First-principles data

PBEsol gives HfO2:Ca (Pca2₁, 6.25% cation-site substitution, 3.12% of O sites vacant for charge balance) (zero stress, single Hf30Ca2O62 SQS cell, homogeneous polarization switching with polar and spacer layers interchanged) (remark: not checked against measurements) a switching barrier E_b of 63.9 meV per formula unit, a ΔE(reversed − initial), same dopant site occupancy of 44.6 meV per formula unit and a spontaneous polarisation along c, taken as half the switched charge of 47.0 μC/cm2.